Simulation summary

Calculations on a Hᵢ center in AlPd₂ (Cmmm) with r2SCAN yield a binding energy of one added H atom of -0.07 eV, a volume that one added H atom takes up of 2.8 Å³ and a change of the cell's net moment with one H atom added of 0.00 μB.
Calculations on a Hᵢ center in Ni₁₀SrSb₆ (Pnma) with r2SCAN yield a binding energy of one added H atom of -0.17 eV, a volume that one added H atom takes up of 3.9 Å³ and a change of the cell's net moment with one H atom added of 0.00 μB.
With r2SCAN, we obtain for a Hᵢ center in Zn₄Cu₇Ge (P1) a binding energy of one added H atom of -0.66 eV, a volume that one added H atom takes up of 4.8 Å³ and a change of the cell's net moment with one H atom added of 0.00 μB.
With r2SCAN, we obtain for a Hᵢ center in Rh₅Sc₂Te (Pbam) a binding energy of one added H atom of 0.09 eV, a volume that one added H atom takes up of 3.9 Å³ and a change of the cell's net moment with one H atom added of 0.00 μB.